Q: What does PBEsol give for NaLi2MoO3F3 (R3, #146) (remark: doubtful)?
A: The electron effective mass m* is 4.74 mₑ.

Q: What does SG4 give for Cs3TcO4 (I-42m)?
A: The electron effective mass m* is 1.10 mₑ.